First-principles data

1. Au-Ag-Zn compound Au2AgZn (P4/mmm), at 12 GPa: HISS near-Fermi-level density of states (DOS, window half-width ≈ 0.2 eV) 0.231 states/eV per atom, mean carrier speed at the Fermi energy 11.87 10⁵ m/s
2. Mg5Cu3 (Cmmm), on the lattice of Mg5Au3: TM near-Fermi-level density of states (DOS, window half-width ≈ 0.2 eV) 0.314 states/eV per atom
3. MnIr2Al (Fm-3m), on the lattice of MnCo2Al: r2SCAN+rVV10 near-Fermi-level density of states (DOS, window half-width ≈ 0.2 eV) 0.457 states/eV per atom, mean carrier speed at the Fermi energy 3.133 10⁵ m/s, spin polarisation in the vicinity of the Fermi level 99.12 %, maximum local spin moment 3.354 Bohr magnetons
4. Nb-Cr compound Nb8Cr (I4/mmm): DFT-HSE06 near-Fermi-level density of states (DOS, window half-width ≈ 0.2 eV) 1.078 states/eV per atom
5. Sr-Au compound Sr2Au (I4/mmm): DFT-r2SCAN (remark: doubtful) near-Fermi-level density of states (DOS, window half-width ≈ 0.2 eV) 0.767 states/eV per atom
6. C11b AlCr2, -0.8% biaxial strain in the (110) plane: optB88-vdW near-Fermi-level density of states (DOS, window half-width ≈ 0.2 eV) 0.858 states/eV per atom, mean carrier speed at the Fermi energy 2.719 10⁵ m/s, total energy per atom referenced to zero strain 1.972 meV atom⁻¹, average in-plane stress (tensile positive) -3.039 GPa
7. Ti-Pt-Au compound TiPtAu (P4/nmm): vdW-DF2 near-Fermi-level density of states (DOS, window half-width ≈ 0.2 eV) 0.542 states/eV per atom
8. Zr2RuIn (P4/mmm): TPSS near-Fermi-level density of states (DOS, window half-width ≈ 0.2 eV) 0.809 states/eV per atom, mean carrier speed at the Fermi energy 2.746 10⁵ m/s